Computed values

Sc2InN (P63/mmc), temperature: 750
functional: Boltzmann equation in the hybrid HSE06
remark: without scattering by electrons; metallic, and in good metals electrons carry most of the heat; the lattice part leaves out scattering by electrons, so may be too high
orientationally averaged κ_ph at T = 750 K from the BTE with HSE06 force constants: 3.85 W m⁻¹ K⁻¹
lattice thermal conductivity along the least conductive direction at 750 K (BTE, HSE06): 2.87 W m⁻¹ K⁻¹
max/min LTC anisotropy at 750 K (DFT-HSE06 + BTE): 1.51